DFT results

Ag$_2$RuV (P4/nmm, no. 129); SCAN+rVV10; DOS near E$_F$ (about ±0.2 eV) 0.487 states/eV per atom
CuIrHfSc (F-43m, no. 216), (110) surface, 11.4 Å slab; rev-vdW-DF2; DOS near E$_F$ (about ±0.2 eV) 0.738 states/eV per atom
Ga$_4$NiCo$_2$Ir (R-3m, no. 166), (11-20) surface, 6.2 Å slab; hybrid DFT (HSE06); DOS near E$_F$ (about ±0.2 eV) 0.271 states/eV per atom; spin polarization near E$_F$ 9.51 %; maximum local spin moment 1.853 μB
AuPt$_2$Ba$_6$ (P-31m, no. 162), (10-10) surface, 20.5 Å slab; DFT (r2SCAN); DOS near E$_F$ (about ±0.2 eV) 0.701 states/eV per atom
RuY$_2$Ca, (110) surface slab, thickness ≈ 10 Å, indices referred to the ordered cell; vdW-DF3-opt1; DOS near E$_F$ (about ±0.2 eV) 0.979 states/eV per atom
Ag$_3$PdLa$_4$ (P4/mmm, no. 123), (110) surface, 5.3 Å slab; r2SCAN+rVV10; DOS near E$_F$ (about ±0.2 eV) 1.244 states/eV per atom
Hf$_5$CN$_4$ (C2/m, no. 12); hybrid DFT (HSE06); DOS near E$_F$ (about ±0.2 eV) 0.229 states/eV per atom
Ag$_4$BaSb$_2$ (P4$_2$/mnm, no. 136), (100) surface, 12.7 Å slab; HSEsol; DOS near E$_F$ (about ±0.2 eV) 0.231 states/eV per atom